Simulation summary

| Formula | Space group | System | Method | Remark | Result |
|---|---|---|---|---|---|
| GaIn3N4 | P-4m2 | N_{i}^0, simulation box of 32 atoms | GAM | doubtful: the moment doesn't fit the electron count, so bands are partly filled on this k-mesh | total magnetic moment per cell 1.113 μB; largest on-site spin moment 0.335 μB |
| potassium manganese trichloride | P-1 | V_{Cl}^0 (site 1 of 3), simulation box of 30 atoms | r2SCAN+rVV10 | - | total magnetic moment per cell 1 μB; largest on-site spin moment 4.387 μB |
| delafossite CuO2Sc | R-3m | Rh_{Cu}, 1 of 13 replaced | LDA | doubtful | total magnetic moment per cell 0.237 μB; largest on-site spin moment 0.183 μB |
| Au2CoSc3 | P4/mmm | Nb_{Sc} (13-fold site), 1 of 12 replaced | LDA | doubtful | total magnetic moment per cell 0.000 μB |
| POF | P21 | neutral F vacancy, 36-atom cell | BEEF-vdW | - | total magnetic moment per cell 1 μB; largest on-site spin moment 0.373 μB |
| Na3NbS2Se2 | Fmm2 | V_{Nb}^0, simulation box of 32 atoms | GGA-PBEsol | - | total magnetic moment per cell 1 μB; largest on-site spin moment 0.316 μB |
| Al4CuInO8 | F-43m | V_{Cu}^0, simulation box of 56 atoms | GGA-PBEsol | - | total magnetic moment per cell 1 μB; largest on-site spin moment 0.258 μB |
| Ca2MnO6Ta | P21/m | V_{Ca}^0 (site 2 of 2), simulation box of 40 atoms | r2SCAN+rVV10 | - | total magnetic moment per cell 14 μB; largest on-site spin moment 3.126 μB |
| O4Sn2Ti | P42/mbc | As_{Ti}, 1 of 4 replaced | BLYP | doubtful: the k-mesh, or the interpolation on it, may be too coarse | total magnetic moment per cell 0.496 μB; largest on-site spin moment 0.245 μB |
| InN4Sc3 | I4/mmm | C_{N} (next to 2 In and 4 Sc), 6.25% C substitution | r²SCAN | doubtful: the moment doesn't fit the electron count, so bands are partly filled on this k-mesh | total magnetic moment per cell 0.699 μB; largest on-site spin moment 0.218 μB |
| In2GaAl3P6 | P3m1 | neutral P vacancy (site 1 of 6), 36-atom cell | revTPSS | doubtful | total magnetic moment per cell 0.250 μB; largest on-site spin moment 0.028 μB |
| yttrium trifluoride | P-3c1 | Li_{i}^0, simulation box of 24 atoms | LDA (VWN) | - | total magnetic moment per cell 1 μB; largest on-site spin moment 0.163 μB |
| BiCrS3 | P-1 | Sn_{Bi}, 1 of 6 replaced | TASK | doubtful: the moment doesn't fit the electron count, so bands are partly filled on this k-mesh | total magnetic moment per cell 17.33 μB; largest on-site spin moment 3.397 μB |
| tetragonal germanium oxide | - | B_{Ge}, 12.5% B substitution | r²SCAN | - | total magnetic moment per cell 0.969 μB; largest on-site spin moment 0.239 μB |
| scheelite zirconium orthogermanate | - | Zn_{Ge}, 1 of 4 replaced | MS-PBEl | - | total magnetic moment per cell 2 μB; largest on-site spin moment 0.285 μB |
| GeKRbZn | Amm2 | K_{i}^0, simulation box of 32 atoms | r²SCAN | doubtful | total magnetic moment per cell 0.237 μB; largest on-site spin moment 0.013 μB |